1. ZnMo$_2$N (P6$_3$/mmc): PBEsol heat of formation -0.20 eV/atom
2. Sc$_4$Li$_3$O$_5$ (P-3m1): r²SCAN+rVV10 heat of formation -2.65 eV/atom
3. BiCa$_2$I (C2/c): r2SCAN heat of formation -1.37 eV/atom
4. CuPSe$_2$ (C2/c): r²SCAN+rVV10 heat of formation -0.19 eV/atom
5. Pb$_2$TlCs$_4$SbF$_{12}$ (R-3): HSE06 heat of formation -2.50 eV/atom
6. RaTiN2 (I-42d): r²SCAN+rVV10 heat of formation -1.43 eV/atom
7. TaMnNi2Pt4 (I4/mmm): r2SCAN heat of formation -0.56 eV/atom
8. InScTl$_2$O$_4$ (P2/m): HSE06 heat of formation -1.73 eV/atom
9. PbS (P-6m2): r2SCAN heat of formation -0.61 eV/atom [experiment: PbS (Fm-3m): formation enthalpy = -100.4 kJ/mol (298 K)]
10. inverse spinel SnZn$_2$O$_4$ (P4$_1$22): HSE06 heat of formation -1.60 eV/atom
11. ZrMgLu$_2$N$_4$ (I4/mmm): r2SCAN heat of formation -1.82 eV/atom
12. CaBe15Se16 (P-3m1): HSE06 heat of formation -0.47 eV/atom